Simulation summary

Pr2O2Te (praseodymium oxytelluride) [I4/mmm, no. 139], (100) facet, 7.9 Å thick layer by GGA-PBEsol => net magnetic moment μ 0.80 μB/atom
intermetallic Ba3Zn4Ga2 [C2/m, no. 12], Ga_Zn^0 center (next to 2 Ga and 1 Zn), periodic cell with 27 atoms by r²SCAN => near-Fermi-level density of states (DOS, window half-width ≈ 0.4 eV) 0.806 states/eV per atom